Computed values

Compound & System & Functional & Remark & Result \\
\hline
surface reaction RhCl2_ads → RhCl_ads + Cl_ads on single-crystal Rh(111) & - & optB88-vdW//rev-vdW-DF2 & this method puts whole depositions too far uphill & Δ_rE for separately adsorbed species 0.18 eV \\
Al(CH3CH(CH2)CH3)2(acac) adsorbed on the Al/Co-terminated CoAl(110) surface & acac: acetylacetonate & rev-vdW-DF2 & this method missed its lab check on binding energies & free energy of adsorption with harmonic vibrational contributions at 200 °C and 10 Pa -0.39 eV; free energy of adsorption with harmonic vibrational contributions at 300 °C and 10 Pa -0.03 eV; free energy of adsorption with harmonic vibrational contributions at 400 °C and 10 Pa 0.33 eV \\
MoF adsorbed on N-precovered Mo(110) with 8.0 N atoms per nm² & lateral cell area: 1.12 nm² & rev-vdW-DF2 & this method missed its lab check on clean surfaces & formation energy w.r.t. Mo(s) + HF(g) + H2(g) -1.07 eV; change in adsorbate binding energy from the clean surface (positive = weakened, negative = strengthened) -0.73 eV \\
antipolar Pbca phase of HfO2 with In and Ta substituted on 6.25% and 6.25% of the cation sites, respectively & fully relaxed Hf28In2Ta2O64 supercell, one special quasi-random structure & HSE06 on r2SCAN+rVV10 geometries & not checked against measurements & total energy relative to the ferroelectric orthorhombic phase (Pca21) -10.6 meV per formula unit \\
NbF5 + SiH2Cl2 → NbClF4 + SiH2ClF ligand-exchange transition state in the gas phase & reaction path with spin multiplicity 1 & ωB97X-D3(BJ) & - & r(Si–F) for the bond being formed 1.82 Å; Mayer bond order of the developing silicon–fluorine bond 0.58 \\
(2×2) phase of fcc-site O on Ir(111) at 1/4 ML coverage & Cl atom (bonded to Si) of intact adsorbed SiHCl3, adsorption density 0.98 nm⁻² & RPBE ΔSCF on r2SCAN+rVV10 geometries & its lab check passed, but had no case like this; partly dissociated, with a bond stretched by over 18%; at best metastable, as a reacted form is lower & Cl 2p3/2 core-electron binding energy (CEBE) from E_F on a scale anchored to one measured line 197.92 eV \\
surface reaction CHOH_ads → HCO_ads + H_ads on single-crystal Ru(10-11) & - & harmonic transition-state theory on optB88-vdW//rev-vdW-DF2 & the same calculation in rev-vdW-DF2 missed its lab check on barriers & decadic logarithm of the forward rate coefficient in s⁻¹ at 200 °C 8.0; decadic logarithm of the forward rate coefficient in s⁻¹ at 300 °C 8.9; decadic logarithm of the forward rate coefficient in s⁻¹ at 400 °C 9.6; log10(k_rev/s⁻¹) at 300 °C, per site at unit coverages -0.6 \\
reaction Si3H8* → SiH3SiH2* + SiH3* on Si-terminated tetragonal MoSi2(112) precovered with 12.1 O per nm² & lateral cell area: 1.24 nm² & harmonic transition-state theory on rev-vdW-DF2 & this method missed its lab check on clean surfaces' barriers; the surface itself rearranges; the layer has a lower arrangement that the search missed; may include a further rebuilding of the surface; a lower path, on which other bonds change too, may exist; only an estimate, as no saddle converged & decadic logarithm of the forward rate coefficient in s⁻¹ at 200 °C -0.5; decadic logarithm of the forward rate coefficient in s⁻¹ at 300 °C 1.7; decadic logarithm of the forward rate coefficient in s⁻¹ at 400 °C 3.3; log10(k_rev/s⁻¹) at 300 °C, per site at unit coverages 4.0 \\